Task: estimate the r²SCAN+rVV10 result for uncharged 180° DW, SnS-type monolayer PbSnTe₂, top Sn+Te, bottom Pb+Te (started on a row with an upper metal, two walls per 10 cells) (remark: not checked against measurements; the walls overlap; the wall may be at a saddle, and functionals differ widely).
Answer: DW energy E_DW (negative if the striped state is preferred) 6.17 meV/Å and max. polar off-centering between DWs divided by the monodomain value 0.71